crystal	space group	theory	result
orthorhombic lanthanum tantalate	-	HSE06 hybrid DFT	calculated minimum direct energy gap 5.02 eV; calculated band-gap energy (incl. SOC) 4.89 eV
CaGa2P2	P63/mmc	PBEsol, with HSE06's band energies	n-type weighted mobility μ_n(m_d*/m_0)^(3/2) 320 cm² V⁻¹ s⁻¹; weighted hole mobility μ(m*_DOS/m_e)^(3/2) 83 cm² V⁻¹ s⁻¹; hole mobility perpendicular to the c axis in a tetragonal, trigonal or hexagonal crystal 410 cm² V⁻¹ s⁻¹; electron mobility along [001] (tetragonal) or [0001] (trigonal or hexagonal) 46 cm² V⁻¹ s⁻¹; ambipolar mobility 285 cm² V⁻¹ s⁻¹